Simulation summary

compound, space group, theory, calculated bandgap [eV]
Lu3TaO7, Amm2, r²SCAN, 3.65
LaNi2Sn2, P21/m, r²SCAN, 0.00
Lu₂B₄O₈(C₂O₄), "P1̄, #2", DD-r2SCANH with spin-orbit coupling, 7.51
Cs₂KLaF₆, "I4/m, #87", r²SCAN, 7.10
Pd₂IBrCl₂, "P1, #1", HSE06, 1.41
Cs2TlF5, Immm, r²SCAN, 4.00
AgHf2IrTe4, Fd-3m, HSE06, 0.00
YRhB, "P6₃/mmc, #194", r²SCAN, 0.00